r2SCAN on HSE06 geometries run on B4 zinc(II) oxide, Ag_Zn–V_Zn pair, charge -2, spin 1/2, about Cs symmetry, nucleus: Zn with 4 O at 1.89 to 2.00 Å, 2.96 Å from the atom with the most spin, mean of 2 alike (remark: the isotropic part lacks core polarization) finished: isotropic hyperfine coupling constant of ⁶⁷Zn = -4.33 MHz, ⁶⁷Zn anisotropic hyperfine constant b (A∥ = a + 2b) = 0.58 MHz